First-principles data

1. hydroxylated monoclinic ZrO2(-111), with 4.5 bridging OH per nm², P atom (bonded to 3 H, and to Zr of the surface) of intact adsorbed PH3, coverage 0.75 per nm²: r2SCAN+rVV10 d(P–H) 1.41 Å, phosphorus–zirconium bond distance to the surface 2.95 Å, height relative to the topmost heavy atom of the surface before adsorption 1.3 Å